compound	space group	theory	E_mix (ref. WMoRuNi and WNbRuNi, both Pmmm) [meV atom⁻¹]
Ni3Ru3MoNb2W3	P-1, No. 2	HSE06	-6.828